Computed values

crystal & space group & system & method & result \\
\hline
tetragonal TaNi$_4$Al$_3$ & P4/mmm & - & DFT (r2SCAN) & ratio of the second-greatest to the greatest of the three principal plasma energies 1; share of sunlight that a flat surface absorbs 48 %; transmittance of daylight through a film 10 nm thick 25 %; plasmonic quality −ε1/ε2 at 633 nm 0.00; reflectance at 633 nm 44 %; contrast of the reflectance between polarisations at 633 nm 0 points \\
CsDyS2 & P63/mmc & - & r2SCAN+rVV10 & volume 28.5 Å³/atom \\
tetragonal MgIn$_2$GeN$_4$ & I-42m & - & r2SCAN+rVV10 & bulk modulus 152 GPa \\
orthorhombic Rb$_2$Zn$_3$SiAs$_4$ & C222 & - & r2SCAN+rVV10 & formation energy -0.45 eV/atom \\
rock-salt lanthanum antimonide & Fm-3m & - & DFT (r2SCAN) & shear modulus 33 GPa; Young's modulus 82 GPa \\
triclinic RbNTeO$_3$F$_4$ & P-1 & - & hybrid DFT (HSE06) & magnetic moment 0.00 μB/atom \\
hexagonal Sr$_5$Sn$_3$ & P6$_3$/mcm & wavelength: 633, thickness: 10 & DFT (r2SCAN) & yellowness b* 5; chroma C* 7; share of sunlight that a flat surface absorbs 58 %; transmittance of daylight through a film 10 nm thick 34 %; width of the hyperbolic range of photon energy 0.00 eV; contrast of the reflectance between polarisations at 633 nm 4 points \\
orthorhombic Y$_2$TeSe$_2$ & Immm & - & DFT (r2SCAN) & bulk modulus 43 GPa \\
orthorhombic YRhGa(1 0 1) slab & Pnma & - & DFT (r2SCAN) & work function 3.07 eV \\
monoclinic ZrSi$_2$O$_6$ & C2/c & - & DFT (r2SCAN) & formation energy -3.23 eV/atom \\
orthorhombic K$_2$PdAs$_2$ & Cmcm & - & DFT (r2SCAN) & density 3.94 g/cm³; energy above competing phases -75 meV/atom; cohesive energy 2.94 eV/atom \\
stannite Cu2HgGeTe4 & I-42m & - & HSEsol & magnetic moment 0.00 μB/atom \\
monoclinic Fe$_5$Ga$_2$Si & C2/m & double counting: fixed, bands: r2scan, kelvin: 600 & r2SCAN+DMFT at 600 K with a fixed double counting & resistivity's change with a tenth of the assumed scattering rate 7 %; paramagnet's electronic thermal conductivity at 600 K by DMFT 11.7 W/(m K) \\
cubic Nb$_3$P & Pm-3n & - & DFT (r2SCAN) & phonon-limited resistivity at 300 K along the best direction in r2SCAN, with any correction for spin-orbit coupling 61.13 μΩ cm \\
monoclinic MnPdSb$_6$(1 1 -1) slab & C2/m & - & DFT (r2SCAN) & work function 4.39 eV \\
tetragonal FeNi$_4$(1 0 1) slab & I4/m & - & DFT (r2SCAN) & surface energy 2.59 J/m2 \\
orthorhombic Nb$_2$PS$_{10}$ & P2$_1$2$_1$2 & - & r2SCAN+D4 & bulk modulus 15 GPa \\
tetragonal HoMgSn(0 0 1) slab & I4/mmm & - & DFT (r2SCAN) & work function 3.25 eV \\
ScHf2N3 & P-3m1 & - & r2SCAN+rVV10 & shear modulus 187 GPa; Young's modulus 452 GPa \\
tetragonal Sc$_2$In$_3$ & P4/m & - & DFT (PBEsol) & theoretical band gap 0.00 eV \\
orthorhombic YGaS$_3$ & Ama2 & - & r2SCAN+rVV10 & density 3.34 g/cm³; energy above competing phases 63 meV/atom; cohesive energy 4.89 eV/atom \\
orthorhombic InAlN$_2$ & Pmc2$_1$ & - & DFT (r2SCAN) & lattice thermal conductivity in its best direction at 300 K by the Boltzmann equation in r2SCAN 97.33 W/(m K) \\
YScZn & Pnma & - & r2SCAN+rVV10 & shear modulus 40 GPa; Young's modulus 99 GPa \\
tetragonal CaCu$_2$O$_4$ & I4$_1$/a & - & r2SCAN+rVV10 & density 5.09 g/cm³; energy above competing phases -86 meV/atom; cohesive energy 4.68 eV/atom \\
orthorhombic Co$_5$Al$_3$ & Cmmm & - & DFT (r2SCAN) & volume 11.4 Å³/atom \\
cubic barium nickel tungstate (Ba$_2$NiWO$_6$) & Fm-3m & - & r2SCAN+U & free path beyond which half of the heat is carried at 300 K by the Boltzmann equation in r2SCAN+U 26.8 nm; share of the heat-carrying phonons' scattering that is by four-phonon collisions at 300 K by the Boltzmann equation in r2SCAN+U 6.6 % \\
Hg2SnSe4 & I-4 & - & DD-RSH-CAM with spin-orbit coupling & theoretical band gap 1.06 eV \\
AgGa3As2Se2 & P-4m2 & - & r2SCAN+rVV10 & lattice thermal conductivity along a at 300 K by the Boltzmann equation in r2SCAN 2.81 W/(m K); lattice thermal conductivity along b at 300 K by the Boltzmann equation in r2SCAN 2.81 W/(m K); lattice thermal conductivity along c at 300 K by the Boltzmann equation in r2SCAN 0.80 W/(m K); free path beyond which half of the heat is carried at 300 K by the Boltzmann equation in r2SCAN 10.8 nm; mean lattice thermal conductivity with one isotope of each element at 300 K by the Boltzmann equation in r2SCAN 2.16 W/(m K); share of the heat-carrying phonons' scattering that is by four-phonon collisions at 300 K by the Boltzmann equation in r2SCAN 24.4 % \\
orthorhombic Rh$_2$InSi & Pmmn & - & DFT (r2SCAN) & formation energy -0.69 eV/atom \\
trigonal AgSb$_4$Te$_7$ & P-3m1 & - & HSE06+D3 & theoretical band gap 0.00 eV \\
ZrSe5 & Cmcm & - & r2SCAN, with independent particles & film's extinction coefficient k at 365 nm 1.09; film's refractive index n at 365 nm 2.39 \\
zinc-blende gallium phosphide & F-43m & - & at 0 K, r2SCAN & largest clamped Pockels coefficient r 1.61 pm/V; clamped n³r over the permittivity along the field in the best direction 4.06 pm/V; largest clamped n³r 46.2 pm/V \\